First-principles data

Ga7AlAs8 [F-43m], Pt on Ga's site, an ordered alloy, on the 4a site with 4 As neighbours at a mean 2.46 Å, in the growth that favours it most, with chemical potentials relative to the elements of -1.24 eV for Pt and -0.64 eV for Ga
functional: r2SCAN with HSE06 band edges
remark: not checked against measurements
formation energy in the 0 charge state with the Fermi level at the valence band maximum: 2.51 eV
formation energy in the -1 charge state with the Fermi level at the valence band maximum: 3.33 eV
formation energy in the -2 charge state with the Fermi level at the valence band maximum: 4.60 eV
ΔHf (EF = E_VBM + Eg/2): 2.51 eV

step SiH3N(CH3)2* → SiH2N(CH3)2* + H* on Cp-precovered CoSi(100) (Co/Si termination, 1.9 Cp nm⁻²), 1.56 nm² cell
functional: optB88-vdW//rev-vdW-DF2
remark: the same calculation in rev-vdW-DF2 missed its lab check on clean surfaces' barriers; it may split as it lands
forward activation barrier from the adsorbed reactant: 0.06 eV